First-principles data

At the GGA-PBE level, Hf₃MoW₂N₆ in #189 (remark: doubtful: it includes the strain energy of another functional's geometry) shows a formation energy referenced to the P6̄m2 phases of HfWN₂ and HfMoN₂ of -0.520 meV per atom.